Simulation summary

Within r2SCAN meta-GGA, the tetragonal Ir1 Nb3 Pt2(101) surface (space group P4/mmm, tetragonal) (film thickness 10.9 Å) is found to have a work function of 4.50 eV. A sheet of monoclinic In1 S1 Sb1 (space group C2/m, monoclinic) (thickness 1 layer) was studied in optB86b-vdW, where its calculated band gap equals 1.79 eV. Ca4RhAg3 (space group R-3m) was studied in OFR2, where its density of states within about 0.4 eV of the Fermi level equals 0.494 states/eV per atom. Within GGA-PBEsol, monoclinic Ge3 La3 Se5 Y5 (space group Cm, monoclinic) is found to have a density of states within about 0.4 eV of the Fermi level of 0.313 states/eV per atom and an energy of mixing from La8Ge3Se5 and Y8Ge3Se5 in the R-3m structure of 37.03 meV/atom.